First-principles data

Q: What does hybrid DFT (HSE06) give for tetragonal Sc$_{3}$RuAg$_{2}$ (P4/mmm) (in the Sc$_{3}$RuPt$_{2}$ lattice)?
A: The DOS within ~0.2 eV of E$_{F}$ is 0.483 states/eV per atom.

Q: What does r2SCAN-L give for fluorite-type gold dialuminide?
A: The DOS within ~0.2 eV of E$_{F}$ is 0.309 states/eV per atom and the mean magnitude of the group velocity on the Fermi surface is 10.76 10⁵ m/s.

Task: estimate the hybrid DFT (HSE06) result for tetragonal Ti$_{3}$IrCo$_{2}$ (P4/mmm).
Answer: DOS within ~0.2 eV of E$_{F}$ 0.399 states/eV per atom, spin polarisation in the vicinity of the Fermi level 56.90 % and maximum site-projected spin moment 1.822 μB

Task: estimate the r2SCAN-L result for orthorhombic V$_{3}$NbC$_{2}$N$_{2}$ (Pmm2).
Answer: DOS within ~0.2 eV of E$_{F}$ 0.545 states/eV per atom, spin polarisation in the vicinity of the Fermi level -3.31 % and maximum site-projected spin moment 0.514 μB

Q: What does hybrid DFT (HSE06) give for tetragonal TaPd (P4/nmm)?
A: The DOS within ~0.2 eV of E$_{F}$ is 0.359 states/eV per atom and the mean magnitude of the group velocity on the Fermi surface is 6.057 10⁵ m/s.

Task: estimate the LDA+SOC result for trigonal PdAuIn$_{2}$ (P-3m1) ((0001) in-plane biaxial strain of +1.5%).
Answer: DOS within ~0.2 eV of E$_{F}$ 0.415 states/eV per atom and mean magnitude of the group velocity on the Fermi surface 9.072 10⁵ m/s

Task: estimate the hybrid DFT (HSE06) result for tetragonal SrPd$_{2}$P$_{2}$ (I4/mmm).
Answer: DOS within ~0.2 eV of E$_{F}$ 0.304 states/eV per atom

Task: estimate the DFT (LDA) result for tetragonal Cr$_{3}$MnAl$_{2}$ (P4mm) (in the Cr$_{3}$MnGa$_{2}$ lattice).
Answer: DOS within ~0.2 eV of E$_{F}$ 0.680 states/eV per atom

Q: What does rev-vdW-DF2 give for La4Ag3Zn (P4/mmm) (at 4 GPa)?
A: The DOS within ~0.2 eV of E$_{F}$ is 1.013 states/eV per atom.

Task: estimate the DFT (LDA) result for tetragonal Zr$_{2}$TiZn (P4$_{2}$/mmc).
Answer: DOS within ~0.2 eV of E$_{F}$ 1.024 states/eV per atom

Task: estimate the r2SCAN+rVV10 result for hexagonal ZrPdSn (P6$_{3}$mc).
Answer: DOS within ~0.2 eV of E$_{F}$ 0.257 states/eV per atom and relative energy vs. the F-43m polymorph 70.03 meV atom⁻¹

Task: estimate the revTPSS result for cubic Nb$_{3}$Mo$_{5}$ (Im-3m).
Answer: DOS within ~0.2 eV of E$_{F}$ 0.508 states/eV per atom